PET-OMat-S (machine-learned potential) predicts that Ta$_3$Ge$_2$Si$_4$ (space group C2, monoclinic) (uniaxial [100] strain of +2%) has a volume per atom of 15.5 Å³/atom. PBE+D3(BJ) predicts that NbSSe (space group P-6m2, hexagonal) (uniaxial [0001] strain of -3%) has a volume per atom of 18.8 Å³/atom. PET-OMat-S (machine-learned potential) gives Pb$_2$ZnNi (space group P-3m1, trigonal) a wavenumber of the lowest-lying optical phonon at the Brillouin zone centre (negative if imaginary) of 78.56 cm-1. PET-OMat-S (machine-learned potential) gives PbHgAuP$_2$ (space group Cm, monoclinic) (uniaxial [001] strain of -3.6%, laterally clamped) a ΔE vs. the undeformed cell of 4.004 meV atom⁻¹ and a uniaxial tensile stress (negative in compression) of -1.678 GPa. PW91 gives Au (space group Fm-3m, cubic) (at a pressure of 16 GPa) a near-Fermi-level density of states (DOS, window half-width ≈ 0.2 eV) of 0.267 states/eV per atom, a Fermi-surface average of v$_F$ of 14.10 10⁵ m/s, a Drude ħω_p (rms average over x, y and z) of 9.257 eV and a (ρλ)_avg over directions of 8.211 10⁻¹⁶ Ω m². Measurements on Au (Fm-3m) at ambient pressure find a plasma energy of 8.9 eV (Drude fit with constant interband permittivity). PBE0 gives HfSi$_3$O$_8$ (space group P-4, tetragonal) a theoretical lowest direct bandgap of 7.332 eV. DFT-PBE gives CsLiMoO4 (space group F-43m) an a of 8.521 Å, a ρ of 3.218 g/cm^3 and an average nearest-neighbor distance of 2.048 Å. DFT-PBEsol gives ordered Ta$_{0.375}$Nb$_{0.625}$N (space group Pm, monoclinic) (at a pressure of 16 GPa) a distance from nitrogen to the furthest atom in its first coordination sphere of 2.181 Å and a volume strain ε$_V$ of -4.101 %.